Simulation summary

SiC (space group F-43m), B on C's site at the Si core of the 90° Shockley partial, Burgers vector 1/6⟨112⟩, line along ⟨110⟩, glide plane (111), core structure: glide set, with the double-period reconstruction, one defect per 12.3 Å of line by r2SCAN meta-GGA (remark: this method missed its lab check in Si) -> binding energy to the dislocation (positive = attractive) for a mid-gap Fermi level, charge state +1 at the core and -1 in the bulk 1.53 eV, defect–dislocation binding energy for q = +1, positive for attraction 2.81 eV, defect–dislocation binding energy for q = 0, positive for attraction 1.56 eV, defect–dislocation binding energy for q = -1, positive for attraction 1.02 eV
GaAs (space group F4̄3m, No. 216), P on Ga's site at the As core of the 30° Shockley partial, Burgers vector 1/6⟨112⟩, line along ⟨110⟩, glide plane (111), core structure: glide set, with its core atoms paired along the line, one defect per 16.0 Å of line by dielectric-dependent r2SCAN hybrid on r2SCAN geometries (remark: the same calculation in r2SCAN missed its lab check in Si) -> binding energy to the dislocation (positive = attractive) for a mid-gap Fermi level, charge state 0 at the core and +2 in the bulk 0.89 eV
Si (space group Fd3̄m, No. 227), interstitial Si at the perfect 60° dislocation, Burgers vector 1/2⟨110⟩, line along ⟨110⟩, glide plane (111), core structure: glide set, with a 5/7 ring and its core atoms paired along the line, one defect per 15.4 Å of line by dielectric-dependent r2SCAN hybrid on r2SCAN geometries (remark: the same calculation in r2SCAN missed its lab check) -> binding energy to the dislocation (positive = attractive) for a mid-gap Fermi level, charge state 0 at the core and +2 in the bulk 2.26 eV
AlAs (space group F-43m), In on Al's site at the Al core of the 90° Shockley partial, Burgers vector 1/6⟨112⟩, line along ⟨110⟩, glide plane (111), core structure: glide set, with the double-period reconstruction, one defect per 16.1 Å of line by r2SCAN meta-GGA (remark: this method missed its lab check in Si) -> defect–dislocation binding energy for q = 0, positive for attraction 0.35 eV